Calculated properties

PdCoO2/CdS (000-1) Schottky contact by r²SCAN with HSE06 band edges (remark: this method failed a lab check: a barrier's change between two contacts on one III–V crystal; this method failed a lab check: a barrier's change between two nitrides or other such compounds on Si or Ge) → Schottky barrier to the conduction band -0.10 eV, Schottky barrier to the valence band 2.26 eV
ZnCdSe (Zn fraction 0.625)–MgSSe (Se fraction 0.6875) heterointerface (substrate: InP(001)) by HSE06+SOC → CBM of the second layer relative to the first layer 0.869 eV, VBM of the first layer relative to the second layer 0.989 eV, theoretical E_g(first layer) 1.795 eV, theoretical E_g(second layer) 3.653 eV